compound & symmetry & functional & result \\
\hline
orthorhombic Nb₂WHfO₈ & Cmmm & WC & average DOS within approximately ±0.4 eV of the Fermi level 0.487 states/eV per atom \\
Ti8AgAuAl6 & I4/mmm & PBEsol & average DOS within approximately ±0.4 eV of the Fermi level 0.907 states/eV per atom \\
Cu9In2Ge & P4/mmm & r2SCAN+SOC & average DOS within approximately ±0.4 eV of the Fermi level 0.276 states/eV per atom \\
CoPt3Ni12 & P4/mmm & TM & average DOS within approximately ±0.4 eV of the Fermi level 1.279 states/eV per atom; spin polarisation near the Fermi level -61.80 %; maximum site-projected spin moment 1.886 Bohr magnetons \\